Calculated properties

- Zn4P6N12S (I-43m), -1.5% uniaxial strain along [111]: r2SCAN energy relative to the unstrained cell 2.247 meV/atom, uniaxial stress, positive in tension -3.827 GPa
- Y2Ni4AlSi3 (P-4m2), +0.8% biaxial strain in the (001) plane: PBEsol energy relative to the unstrained cell 0.991 meV/atom, mean in-plane stress, positive in tension 1.447 GPa
- Sc5Ge3 (P63/mcm), +2.4% uniaxial strain along [1-100], other dimensions held: PET-OMAD-S (machine-learned potential) energy relative to the unstrained cell 6.301 meV/atom, uniaxial stress, positive in tension 4.203 GPa
- Fe2RuSr3O9 (P-3m1), +0.5% biaxial strain in the (11-20) plane: PET-OMat-S (machine-learned potential) energy relative to the unstrained cell 0.484 meV/atom, mean in-plane stress, positive in tension 1.231 GPa
- AlIn3P2Sb2 (P3m1), -0.5% biaxial strain in the (10-10) plane: PET-OMAD-S (machine-learned potential) energy relative to the unstrained cell 0.434 meV/atom, mean in-plane stress, positive in tension -0.475 GPa
- SnInCu6 (P-6m2), +0.75% biaxial strain in the (0001) plane: PET-OMat-S (machine-learned potential) energy relative to the unstrained cell 0.856 meV/atom, mean in-plane stress, positive in tension 1.257 GPa
- LaFCl2 (P63/mmc), -1.6% biaxial strain in the (0001) plane: r²SCAN+D3(BJ) energy relative to the unstrained cell 6.798 meV/atom, mean in-plane stress, positive in tension -2.757 GPa
- AlGaP2 (P3m1), +2% biaxial strain in the (0001) plane, other dimensions held: PET-MAD-S 1.6 (machine-learned potential) energy relative to the unstrained cell 9.968 meV/atom, mean in-plane stress, positive in tension 3.754 GPa
- Zr2Sn3SSe9 (P3m1), +1.5% uniaxial strain along [11-20]: rev-vdW-DF2 energy relative to the unstrained cell 1.628 meV/atom, uniaxial stress, positive in tension 1.374 GPa
- CuRb4CsSb2 (R-3m), +2.25% shear strain between [0001] and [1-100]: PBEsol energy relative to the unstrained cell 0.126 meV/atom, shear stress 0.047 GPa
- Co3Cu (P-6m2), +1.6% biaxial strain in the (0001) plane: PET-OMat-S (machine-learned potential) energy relative to the unstrained cell 6.184 meV/atom, mean in-plane stress, positive in tension 5.376 GPa
- Pd3Si4 (C2/m), +3% biaxial strain in the (100) plane: PBEsol energy relative to the unstrained cell 18.77 meV/atom, mean in-plane stress, positive in tension 6.145 GPa
- MgZn4Se2Te3 (R3m), -2% uniaxial strain along [11-20]: MACE-MPA-0 (machine-learned potential) energy relative to the unstrained cell 1.920 meV/atom, uniaxial stress, positive in tension -1.093 GPa
- Pt3Mo (Pm-3m), -1.5% biaxial strain in the (001) plane: HSE06 (remark: doubtful) energy relative to the unstrained cell 7.176 meV/atom, mean in-plane stress, positive in tension -5.409 GPa
- Cu5Sn2S7 (C2), +2.4% biaxial strain in the (100) plane, other dimensions held: CHGNet 0.3.0 (machine-learned potential) energy relative to the unstrained cell 8.824 meV/atom, mean in-plane stress, positive in tension 2.788 GPa
- Ti3AlN (Pm-3m), +3.6% uniaxial strain along [001]: MACE-MPA-0 (machine-learned potential) energy relative to the unstrained cell 10.38 meV/atom, uniaxial stress, positive in tension 6.496 GPa